Simulation summary

LAK gives double perovskite MgBa2TeO6 (remark: doubtful) a harmonic mean of the directional hole effective masses of 1.333 m0. PBEsol predicts that trigonal Mo2SSe2Te [P3m1, No. 156] (biaxially strained by -0.75% in the (0001) plane) has a harmonic mean of the directional hole effective masses of 1.112 m0. PBEsol predicts that GeSi2O6 [C222] (-0.5% uniaxial strain along [100]) (remark: doubtful) has a harmonic mean of the directional hole effective masses of 2.837 m0. LDA gives AlB5N6 [R32] a harmonic mean of the directional hole effective masses of 0.974 m0. PBEsol predicts that monoclinic RbAlPBr [Cc, No. 9] (+1.5% equibiaxial strain in (100), other strain components zero) (remark: doubtful) has a harmonic mean of the directional hole effective masses of 2.177 m0. PBE gives tetragonal barium aluminum titanium oxide (BaAl2TiO6) [P4/mmm, No. 123] a harmonic mean of the directional hole effective masses of 1.848 m0. PBE+D4 predicts that rhombohedral Al2Se3 (dialuminum triselenide) [R3, No. 146] has a harmonic mean of the directional hole effective masses of 1.137 m0. LDA gives hexagonal In2SbI [P63mc, No. 186] a harmonic mean of the directional hole effective masses of 0.339 m0. PBEsol predicts that cubic perovskite strontium zirconium trioxide (remark: doubtful) has a harmonic mean of the directional hole effective masses of 1.230 m0. PBE gives tetragonal cesium lead tin iodide (Cs2PbSnI6) [P4/m, No. 83] (biaxially strained by -3.6% in the (001) plane) a harmonic mean of the directional hole effective masses of 0.107 m0. PBE gives orthorhombic SnGeSi2O8 [Cmmm, No. 65] (biaxially strained by +0.8% in the (001) plane) a harmonic mean of the directional hole effective masses of 1.415 m0, an energy difference ΔE with respect to the unstrained lattice of 1.271 meV per atom and a direction-averaged in-plane stress σip (positive for tension) of 2.896 GPa. PBEsol gives MgGeZn2O4 [Pm] (remark: doubtful) a harmonic mean of the directional hole effective masses of 1.791 m0. r2SCAN+D3(BJ) predicts that α-antimony sesquioxide has a harmonic mean of the directional hole effective masses of 2.145 m0. BLYP gives monoclinic lithium silver hydride (Li2AgH3) [C2/m, No. 12] a harmonic mean of the directional hole effective masses of 0.224 m0. PBE gives orthorhombic GeZrO3 [Amm2, No. 38] (constrained to the GeSnO3 lattice) a harmonic mean of the directional hole effective masses of 0.783 m0. PBEsol gives rhombohedral potassium cadmium arsenide (K4CdAs2) [R-3m, No. 166] (constrained to the K4ZnAs2 lattice) a harmonic mean of the directional hole effective masses of 1.713 m0. r2SCAN+D3(BJ) gives rhombohedral cadmium magnesium tin oxide (CdMgSn2O6) [R3, No. 146] (biaxially strained by -1.2% in the (11-20) plane) a harmonic mean of the directional hole effective masses of 2.239 m0. LDA gives orthorhombic BN (boron nitride) [Fmm2, No. 42] a harmonic mean of the directional hole effective masses of 0.896 m0. PBEsol gives hexagonal YCl3 (yttrium trichloride) [P63/m, No. 176] (uniaxial strain ∥ [0001]: -2.4%, transverse dimensions constant) (remark: doubtful) a harmonic mean of the directional hole effective masses of 1.122 m0. r2SCAN gives monoclinic indium gallium aluminum phosphide (In4GaAlP6) [Cm, No. 8] (uniaxial strain ∥ [100]: +3%, transverse dimensions constant) a harmonic mean of the directional hole effective masses of 0.204 m0. RPBE predicts that orthorhombic sodium lithium zinc sulfide (Na3LiZn2S4) [Imm2, No. 44] (P = 5 GPa) (remark: doubtful) has a harmonic mean of the directional hole effective masses of 1.215 m0. PBE+D4 gives rhombohedral Al2SeS [R3m, No. 160] (+2.4% equibiaxial strain in (0001), other strain components zero) a harmonic mean of the directional hole effective masses of 0.483 m0, an energy difference ΔE with respect to the unstrained lattice of 10.50 meV per atom and a direction-averaged in-plane stress σip (positive for tension) of 2.919 GPa. PBEsol predicts that LaLuO3 [R-3c] has a harmonic mean of the directional hole effective masses of 0.907 m0. SCAN predicts that KAgTe [P4/nmm] has a harmonic mean of the directional hole effective masses of 0.376 m0. GLLB-SC predicts that Sr2Cl2BrI [R3m] has a harmonic mean of the directional hole effective masses of 1.784 m0. PBEsol+U predicts that SnGeTi2O8 [P3] (at 6 GPa) has a harmonic mean of the directional hole effective masses of 2.755 m0. PBEsol predicts that hexagonal Al2BN3 [P63mc, No. 186] (P = 8 GPa) has a harmonic mean of the directional hole effective masses of 0.833 m0. PBEsol gives spinel ZnSc2O4 a harmonic mean of the directional hole effective masses of 0.938 m0. r2SCAN predicts that Ge2ZrTiO6 [Pmm2] (remark: doubtful) has a harmonic mean of the directional hole effective masses of 0.685 m0. SCAN gives trigonal indium gallium nitride (InGa2N3) [P3m1, No. 156] (+2.4% [1-100] uniaxial strain) a harmonic mean of the directional hole effective masses of 0.265 m0. LDA+U gives sulvanite-type copper tantalum selenide a harmonic mean of the directional hole effective masses of 0.545 m0. r2SCAN predicts that Mg2CdZnO4 [Pm] (remark: doubtful) has a harmonic mean of the directional hole effective masses of 0.885 m0.